[HISS] C dangling bond (backed by three Si) with added SH near the interface of Al2O3 on 4H-SiC(0001), 1.1 Å into the 4H-SiC from interface 2, the C face, (000-1), of 4H-SiC against Al2O3 (remark: one site in one model; the site was built around H, so may be tight; a lower structure may be missing; the passivant also bonds to other atoms; a nearby site is lower; a lower state of another sort isn't counted; its depth differs with its charge; not checked against measurements): passivation reaction energy (negative if exothermic) exchanging atoms with orthorhombic S8 and H2 molecules (Fermi level at mid-gap of 4H-SiC) = 1.64 eV, defect passivation reaction energy from H2S evolving 1/2 H2, exothermic negative, EF at midgap of 4H-SiC = 2.14 eV
[DFT-r2SCAN] Ge_2O≡Ge• dangling bond with added SH, near the Al2O3/Ge(001) interface, 0.8 Å into the Ge from interface 1, the upper (001) face of Ge against Al2O3 (remark: one site in one model; the site was built around H, so may be tight; a lower structure may be missing; not checked against measurements): passivation reaction energy (negative if exothermic) exchanging atoms with orthorhombic S8 and H2 molecules (Fermi level at mid-gap of Ge) = -0.90 eV, reaction energy for passivation by H2S with release of 1/2 H2 (EF at Ge mid-gap, negative = exothermic) = -0.61 eV
[DFT-r2SCAN] SiO2/Si0.75Ge0.25(001) interface with the Si0.75Ge0.25 strained to Si, Si dangling bond (backed by two Si and one Ge, a model of the Pb1 centre) with added SH near the interface, 1.0 Å into the Si0.75Ge0.25 from interface 1 (remark: one site in one model; the site was built around H, so may be tight; a lower structure may be missing; the passivant also bonds to other atoms; its depth differs with its charge; not checked against measurements): passivation reaction energy (negative if exothermic) exchanging atoms with orthorhombic S8 and H2 molecules (Fermi level at mid-gap of Si0.75Ge0.25) = -0.88 eV, reaction energy for defect + H2S → passivated defect + 1/2 H2 (negative if exothermic), Fermi level at midgap of Si0.75Ge0.25 = -0.60 eV